Computed values

Formula  Symmetry  System  Theory  Remark  Result  lab value
monoclinic CrI<sub>2</sub>  P2<sub>1</sub>  -  PBE+D3(BJ)  -  lattice constant a 3.868 Å; lattice constant b 13.31 Å; lattice constant c 4.124 Å; density 5.388 g/cm³; mean distance to the nearest neighbour 2.726 Å; β of the conventional cell 117.4 °  CrI2 (phase not stated): density = 5.1 g/cm³ (298 K)
Hf2TiP2O  I4/mmm  -  SevenNet-0 (machine-learned potential)  -  elastic constant C44 44.90 GPa; Poisson's ratio (Hill average) 0.317; longitudinal speed of sound in a polycrystal 5.224 km/s; transverse speed of sound in a polycrystal 2.704 km/s; elastic Debye temperature 357.2 K  -
TiSiO4  Cmmm  +1.6% biaxial strain in the (001) plane, other dimensions held  hybrid DFT (HSE06)  -  theoretical smallest direct gap 2.654 eV  -
hexagonal Cu<sub>2</sub>La  P6/mmm  -  DFT (PBEsol)  -  density 7.434 g/cm³; mean distance to the nearest neighbour 2.679 Å; lattice constant a 4.276 Å; lattice constant c 3.753 Å; mean distance from the Cu site to its 3 nearest neighbours 2.469 Å  a = 4.346, c = 3.807 Å (AlB2 type, X-ray powder diffraction)
Fe2RuNi  P2/m, monoclinic  -  SevenNet-l3i5 (machine-learned potential)  without LO-TO splitting  highest zone-center phonon 277 cm-1  -
tetragonal MnSi<sub>2</sub>  I4/mmm  -  DFT (PBE)  -  energy relative to the I4/mcm structure -77.04 meV/atom; Poisson's ratio (Hill average) 0.229; longitudinal speed of sound in a polycrystal 8.254 km/s; transverse speed of sound in a polycrystal 4.895 km/s; elastic Debye temperature 708.5 K  -
monoclinic ordered Ba<sub>0.5</sub>Sr<sub>0.5</sub>Si<sub>2</sub>  P2/m  -  DFT (PBEsol)  -  volume 23.8 Å³/atom  -
FeNbS4  Pm  -  MS2  -  density of states within about 0.4 eV of the Fermi level 0.474 states/eV per atom  -